crystal; space group; system; method; remark; result; expt.
inverse spinel Mg2SnO4; Imma; -; GGA-PBEsol; -; calculated E_g (direct) 2.687 eV; -
Ga4AlSb5; Imm2; +2.25% shear strain between [001] and [010]; HSE; -; "calculated E_g (direct) 0.897 eV; strain energy 1.984 meV/atom; shear component of the stress tensor 0.974 GPa"; Al0.2Ga0.8Sb (alloy, F-43m): band gap = 0.94 eV (300 K, cast ingot, p-type 8.6e17 to 2.8e18 cm-3, optical)
K3TeO3F3; #146; -; HSE12s+SOC; -; calculated E_g (direct) 5.129 eV; -
K2CaSn2S4; C2/m; +3.6% biaxial strain in the (100) plane; r2SCAN0+SOC; -; calculated E_g (direct) 2.376 eV; -
γ-InSe; R3m; -; HSE06+D3; -; calculated E_g (direct) 1.232 eV; smallest direct gap = 1.35 eV (rhombohedral)
RbMgAgTe2; #119; uniaxially strained by +1% along [001]; HSE; -; calculated E_g (direct) 2.331 eV; -
Cd2HgS3; P63mc; -; GW (G0W0 from r2SCAN); -; calculated E_g (direct) 1.324 eV; -
Al3NAs2; #119; -; HSE; -; calculated E_g (direct) 0.982 eV; -
InSc3N2As2; #156; -; HSE; doubtful; calculated E_g (direct) 0.230 eV; -
MgCd4Se5; R3m; -1.2% biaxial strain in the (0001) plane; HISS; -; "calculated E_g (direct) 2.144 eV; strain energy 2.389 meV/atom; avg. in-plane stress (+ = tension) -1.148 GPa"; -
Zn2GeSiN4; Pm; -; r²SCAN; -; calculated E_g (direct) 1.045 eV; -
Cd2SnSiP4; #82; (110)-plane biaxial strain: +1.2%; HSE; -; calculated E_g (direct) 1.871 eV; -
Al4N3P; P-43m; -; r²SCAN; doubtful: the gap is so narrow that the bands may be crossed or inverted; calculated E_g (direct) 0.229 eV; -
In6N5P; P31m; -; HSE; -; "calculated E_g (direct) 0.595 eV; hole eff. mass (directional harmonic avg.) 0.190 m₀"; -
GaNbO4 (gallium niobate); #63; -; LC-ωPBE; -; calculated E_g (direct) 11.25 eV; -
AgHg2GaS4; I-42m; +2% biaxial strain in the (001) plane, other dimensions held; r2SCAN+SOC; -; calculated E_g (direct) 0.453 eV; -